Calculated properties

compound & space group & case & theory & remark & result \\
\hline
RbNaCd$_{2}$Bi$_{2}$ & P4mm & - & r2SCAN meta-GGA & - & unit cell dimension a 4.809 angstrom; c lattice constant 8.917 angstrom; ρ$_{calc}$ 6.050 g/cm^3; average nearest-neighbor distance ⟨d$_{NN}$⟩ 3.200 angstrom; Cd–neighbour distance averaged over the 4 closest atoms 3.046 angstrom \\
BaGaAlS$_{4}$ & P4/nbm & - & r2SCAN meta-GGA & - & unit cell dimension a 7.816 angstrom; c lattice constant 5.951 angstrom \\
ordered Ba$_{0.5}$Sr$_{0.25}$Ca$_{0.25}$ & F-43m & Ca-site Zr (ZrCa), site fraction 1/8 & r2SCAN meta-GGA & - & unit cell dimension a 9.555 angstrom; average bond length at the dopant site (8 nearest neighbors) 3.858 angstrom; per-atom volume change ΔV/V$_{0}$ -2.758 % \\
HCuOF & P2$_{1}$/c & Cu-site Ag (AgCu), site fraction 1/8 & HSE06 hybrid DFT & - & unit cell dimension a 5.109 angstrom; lattice constant b 6.509 angstrom; c lattice constant 5.409 angstrom; average bond length at the dopant site (4 nearest neighbors) 2.133 angstrom; per-atom volume change ΔV/V$_{0}$ 2.786 % \\
Zr$_{2}$TiC$_{2}$ & C2/m & - & r2SCAN meta-GGA & - & unit cell dimension a 10.41 angstrom; lattice constant b 4.702 angstrom; c lattice constant 6.445 angstrom \\
Gd5Se2O10Br3 & C2/m & - & DFT (PBEsol) & - & unit cell dimension a 12.29 angstrom; lattice constant b 5.469 angstrom; c lattice constant 10.01 angstrom \\
HfMoO$_{4}$ & Cmmm & - & r2SCAN meta-GGA & - & unit cell dimension a 6.700 angstrom; lattice constant b 6.714 angstrom; c lattice constant 3.210 angstrom \\
Ga$_{8}$P$_{2}$As$_{3}$Sb$_{3}$ & Pm & Ga-site Ge (GeGa) (site 1 of 8), site fraction 1/16 & r2SCAN meta-GGA & - & unit cell dimension a 8.218 angstrom; lattice constant b 4.123 angstrom; c lattice constant 11.58 angstrom; average bond length at the dopant site (4 nearest neighbors) 2.567 angstrom; per-atom volume change ΔV/V$_{0}$ 0.879 % \\
Nb$_{3}$S$_{4}$ & P6$_{3}$/m & Nb-site Li (LiNb), site fraction 1/12 & r2SCAN meta-GGA & - & unit cell dimension a 9.595 angstrom; c lattice constant 3.420 angstrom; average bond length at the dopant site (8 nearest neighbors) 2.695 angstrom; per-atom volume change ΔV/V$_{0}$ 1.027 % \\
Zr2VS4Te2 & - & Cl substituting for Te (next to 2 V and 1 Zr) in a sheet, 1 in 6 & r2SCAN meta-GGA & - & unit cell dimension a 3.642 angstrom; lattice constant b 19.18 angstrom; thickness between the outermost atoms 3.869 angstrom; average bond length at the dopant site (3 nearest neighbors) 2.668 angstrom; relative change in area per atom 0.413 % \\
ordered Sn$_{0.375}$Si$_{0.625}$ & P-4m2 & Sn-site Ga (GaSn) (site 2 of 2), site fraction 1/12 & r2SCAN meta-GGA & - & unit cell dimension a 4.113 angstrom; c lattice constant 11.78 angstrom; average bond length at the dopant site (4 nearest neighbors) 2.421 angstrom; per-atom volume change ΔV/V$_{0}$ -1.476 % \\
RhPt$_{2}$Al$_{4}$ & R-3m & - & r2SCAN meta-GGA & - & unit cell dimension a 4.219 angstrom; c lattice constant 20.54 angstrom; ρ$_{calc}$ 9.454 g/cm^3; average nearest-neighbor distance ⟨d$_{NN}$⟩ 2.538 angstrom; shortest interatomic contact 2.513 angstrom \\
NbCoSi & F-43m & - & HSE06 hybrid DFT & - & unit cell dimension a 5.561 angstrom; ρ$_{calc}$ 6.951 g/cm^3; average nearest-neighbor distance ⟨d$_{NN}$⟩ 2.408 angstrom; Si–neighbour distance averaged over the 4 closest atoms 2.408 angstrom \\
ilmenite-type ZnSiO3 & R-3 & Se substituting for Si, 1 in 14 & r2SCAN meta-GGA & - & unit cell dimension a 4.790 angstrom; c lattice constant 13.79 angstrom; average bond length at the dopant site (6 nearest neighbors) 2.011 angstrom; per-atom volume change ΔV/V$_{0}$ 1.933 % \\
Sr$_{2}$MgRhO$_{6}$ & R-3 & - & DFT (PBEsol) & not the ground state & unit cell dimension a 5.558 angstrom; c lattice constant 13.44 angstrom \\
stannite Cu$_{2}$CdSnSe$_{4}$ & I-42m & Se-site S (SSe), site fraction 1/16 & r2SCAN meta-GGA & - & unit cell dimension a 5.842 angstrom; c lattice constant 11.42 angstrom; average bond length at the dopant site (4 nearest neighbors) 2.408 angstrom; per-atom volume change ΔV/V$_{0}$ -0.921 % \\